Simulation summary

Q: What does r2SCAN with HSE06 band edges give for a Ga-on-N antisite (Ga_{N}) in zinc-blende gallium nitride (at the defect's most favorable μ limit) (remark: further charges may be stable)?
A: The formation energy in the +4 charge state with the Fermi level at the valence band maximum is 1.22 eV.

Task: estimate the r2SCAN with HSE06 band edges result for Cr on Al's site in YAG (Y3Al5O12) (Ia-3d) (site 16a at 0 0 0, in the growth that favours it most).
Answer: formation energy in the 0 charge state with the Fermi level at the valence band maximum 0.03 eV

Q: What does r2SCAN with HSE06 band edges give for Al substituting for Zn (Al_{Zn}) in ZnO (zinc oxide) (P63mc, #186) (Wyckoff 2b, x = 1/3, y = 2/3, z = 0.17, at the chemical potential limit most favourable to the defect) (remark: further charges may be stable)?
A: The formation energy in the 0 charge state with the Fermi level at the valence band maximum is 0.18 eV.

Task: estimate the r2SCAN with HSE06 band edges result for Nb substituting for Mo (Nb_{Mo}) in NdMoO4Br (P-1, #2) (most favourable growth environment for this defect, position 2i, (x, y, z) = (0.27, 0.59, 0.63)) (remark: further charges may be stable).
Answer: formation energy in the 0 charge state with the Fermi level at the valence band maximum 1.96 eV and formation energy in the -1 charge state with the Fermi level at the valence band maximum 3.02 eV

Task: estimate the r2SCAN with HSE06 band edges result for the Nb vacancy (V_{Nb}) in Nb2MoO8 (P1, #1) (1a position (0.37, 0.13, 0.26), optimal growth conditions for forming this defect) (remark: further charges may be stable).
Answer: formation energy in the +1 charge state with the Fermi level at the valence band maximum 4.23 eV, formation energy in the 0 charge state with the Fermi level at the valence band maximum 5.49 eV, formation energy in the -1 charge state with the Fermi level at the valence band maximum 7.13 eV, formation energy in the -2 charge state with the Fermi level at the valence band maximum 9.83 eV, formation energy in the -3 charge state with the Fermi level at the valence band maximum 12.14 eV and formation energy in the -4 charge state with the Fermi level at the valence band maximum 14.84 eV

Q: What does r2SCAN with HSE06 band edges give for a Ti-on-Ge antisite (Ti_{Ge}) in Ti3GeO8 (C222, #21) (at the defect's most favorable μ limit) (remark: Its formation energy is below zero at every Fermi level, so either the crystal takes up this defect in bulk, or a competing phase that would limit it isn't listed)?
A: The formation energy in the 0 charge state with the Fermi level at the valence band maximum is -0.39 eV.

Task: estimate the r2SCAN+rVV10 with HSE06 band edges result for Gd substituting for Ca (Gd_{Ca}) in Ca3In2As4 (Pnnm, #58) (2a position (0, 0, 0), optimal growth conditions for forming this defect).
Answer: formation energy in the +1 charge state with the Fermi level at the valence band maximum 0.16 eV and formation energy in the 0 charge state with the Fermi level at the valence band maximum 1.03 eV

Q: What does r2SCAN+rVV10 with HSE06 band edges give for a Ca self-interstitial (Ca_{i}) in Ca5MgTe6 (C2/m, #12) (at the defect's most favorable μ limit) (remark: further charges may be stable)?
A: The formation energy in the +2 charge state with the Fermi level at the valence band maximum is -0.96 eV and the formation energy in the +1 charge state with the Fermi level at the valence band maximum is 1.28 eV.

Q: What does r2SCAN with HSE06 band edges give for Mg substituting for Ga (Mg_{Ga}) in AgZn2GaO4 (I-42m, #121) (Δμ from equilibrium with the host's decomposition products) (remark: further charges may be stable)?
A: The formation energy in the 0 charge state with the Fermi level at the valence band maximum is 1.23 eV.

Task: estimate the r2SCAN+rVV10 with HSE06 band edges result for Ni substituting for Bi (Ni_{Bi}) in BaBi2O4 (C2/m, #12) (most favourable growth environment for this defect, position 4i, (x, y, z) = (0.43, 0, 0.74)).
Answer: formation energy in the +1 charge state with the Fermi level at the valence band maximum 0.52 eV

Task: estimate the r2SCAN with HSE06 band edges result for Pb substituting for Bi (Pb_{Bi}) in monoclinic bismuth titanate (2a position (0.45, 0.25, 0.74), optimal growth conditions for forming this defect).
Answer: formation energy in the +1 charge state with the Fermi level at the valence band maximum -0.32 eV

Q: What does r2SCAN with HSE06 band edges give for Mn substituting for Cd (Mn_{Cd}) in Cd3O2S (Cc, #9) (4a position (0.06, 0.23, 0.51), optimal growth conditions for forming this defect)?
A: The formation energy in the +3 charge state with the Fermi level at the valence band maximum is -1.38 eV, the formation energy in the +2 charge state with the Fermi level at the valence band maximum is -1.10 eV, the formation energy in the +1 charge state with the Fermi level at the valence band maximum is -0.55 eV and the formation energy in the 0 charge state with the Fermi level at the valence band maximum is 0.46 eV.

Q: What does r2SCAN with HSE06 band edges give for interstitial Rh in delafossite CuRhO2 (R-3m) (in the growth that favours it most)?
A: The formation energy in the -1 charge state with the Fermi level at the valence band maximum is 5.23 eV.

Q: What does r2SCAN with HSE06 band edges give for an O self-interstitial (O_{i}) in β-hafnium molybdate (C2/c, #15) (at the defect's most favorable μ limit)?
A: The formation energy in the +2 charge state with the Fermi level at the valence band maximum is -1.46 eV and the formation energy in the +1 charge state with the Fermi level at the valence band maximum is 0.57 eV.

Q: What does r2SCAN with HSE06 band edges give for Nb on W's site in Ba3SrZn2W2O12 (R3m) (site 3a at 0 0 0.38, in the growth that favours it most) (remark: further charges may be stable)?
A: The formation energy in the -1 charge state with the Fermi level at the valence band maximum is 2.40 eV.

Task: estimate the r2SCAN with HSE06 band edges result for Al substituting for Si (Al_{Si}) in Sr8PtSi2O14 (C2, #5) (at the defect's most favorable μ limit) (remark: further charges may be stable).
Answer: formation energy in the 0 charge state with the Fermi level at the valence band maximum 0.27 eV

Task: estimate the r2SCAN with HSE06 band edges result for Si substituting for Al (Si_{Al}) in AgZnAlF6 (P-31c, #163) (at the defect's most favorable μ limit).
Answer: formation energy in the +1 charge state with the Fermi level at the valence band maximum -0.93 eV and formation energy in the -1 charge state with the Fermi level at the valence band maximum 6.81 eV

Q: What does r2SCAN with HSE06 band edges give for an O self-interstitial (O_{i}) in baddeleyite-type hafnium oxide (at the defect's most favorable μ limit)?
A: The formation energy in the +2 charge state with the Fermi level at the valence band maximum is 1.15 eV and the formation energy in the +1 charge state with the Fermi level at the valence band maximum is 1.83 eV.

Q: What does r2SCAN with HSE06 band edges give for a S self-interstitial (S_{i}) in MgZn3S4 (P-43m, #215) (at the defect's most favorable μ limit)?
A: The formation energy in the +3 charge state with the Fermi level at the valence band maximum is 1.56 eV.

Q: What does r2SCAN with HSE06 band edges give for the W vacancy (V_{W}) in Mg3WO6 (R-3, #148) (Wyckoff position 3b at (0, 0, 0.5), most favourable chemical potential limit for the defect)?
A: The formation energy in the +4 charge state with the Fermi level at the valence band maximum is 2.11 eV, the formation energy in the +3 charge state with the Fermi level at the valence band maximum is 3.18 eV, the formation energy in the +1 charge state with the Fermi level at the valence band maximum is 7.30 eV, the formation energy in the -1 charge state with the Fermi level at the valence band maximum is 11.00 eV, the formation energy in the -2 charge state with the Fermi level at the valence band maximum is 13.13 eV and the formation energy in the -3 charge state with the Fermi level at the valence band maximum is 16.40 eV.

Task: estimate the r2SCAN with HSE06 band edges result for interstitial Nb in B-Nb2O5 (C2/c) (in the growth that favours it most) (remark: further charges may be stable).
Answer: formation energy in the +5 charge state with the Fermi level at the valence band maximum -15.00 eV, formation energy in the +4 charge state with the Fermi level at the valence band maximum -11.75 eV, formation energy in the +3 charge state with the Fermi level at the valence band maximum -8.44 eV, formation energy in the +2 charge state with the Fermi level at the valence band maximum -5.08 eV and formation energy in the +1 charge state with the Fermi level at the valence band maximum -1.64 eV

Q: What does r2SCAN with HSE06 band edges give for Ni substituting for Ba (Ni_{Ba}) in B8 barium oxide (at the defect's most favorable μ limit)?
A: The formation energy in the +2 charge state with the Fermi level at the valence band maximum is 0.05 eV.

Q: What does r2SCAN with HSE06 band edges give for N substituting for O (N_{O}) in Ca4Ta2O9 (P21/c, #14) (4e (0.48, 0.21, 0.22), under optimal growth conditions for forming this defect)?
A: The formation energy in the +1 charge state with the Fermi level at the valence band maximum is -0.06 eV.

Task: estimate the r2SCAN with HSE06 band edges result for an O-on-N antisite (O_{N}) in Sr3P6O6N8 (P-3, #147) (6g site at fractional coordinates 0.03, 0.33, 0.39, in equilibrium with the competing phases the host would decompose into).
Answer: formation energy in the +1 charge state with the Fermi level at the valence band maximum -1.42 eV, formation energy in the 0 charge state with the Fermi level at the valence band maximum 2.62 eV and formation energy in the -1 charge state with the Fermi level at the valence band maximum 5.55 eV